First-principles data

We ran DFT (r2SCAN) on YZn2Sn2 (space group P4/nmm) (remark: without LO-TO splitting) and found that its highest Γ-point phonon frequency is 228 cm^-1.
When Ni2FeAl (space group Fm-3m) is calculated with RPA@PBEsol (remark: doubtful: it includes the strain energy of another functional's geometry), the E_f is -0.31 eV per atom.
When Li2CdGeTe4 (space group No. 121) is calculated with PET-OMat-S (machine-learned potential), the V/N is 31.9 Å³/atom.
We ran HSE06+D3 on In2S2Se (space group R-3m) (on the lattice of Sb2S2Se) and found that its elastic tensor component C33 is 1.94 GPa, its elastic tensor component C44 is 3.47 GPa and its Poisson's ratio from the Hill-averaged bulk and shear moduli is 0.207.
We ran DFT (r2SCAN) on Y6Te2S (space group No. 12) (remark: doubtful: the cell's symmetry or starting geometry may have kept it from a lower structure) and found that its average DOS within approximately ±0.2 eV of the Fermi level is 1.116 states/eV per atom.
When Sr3RuFe2O9 (space group No. 164) (biaxially strained by +1% in the (11-20) plane) is calculated with DFT (r2SCAN), the net magnetization is 0.77 Bohr magnetons per atom.
When TiNb3W3Al (space group R3) (+1.5% uniaxial strain along [11-20]) is calculated with BLYP, the average DOS within approximately ±0.2 eV of the Fermi level is 0.674 states/eV per atom.
When Pt2ZnIn2 (space group P-3m1) (at 8 GPa) is calculated with HSEsol, the V/N is 17.2 Å³/atom.